According to optPBE-vdW, triclinic ordered Ag2Cd0.5Hg0.5SnS2Se2 [P1, No. 1] has an energy of mixing from Ag2CdSnS2Se2 and Ag2HgSnS2Se2 in the C2 structure of 0.108 meV/atom.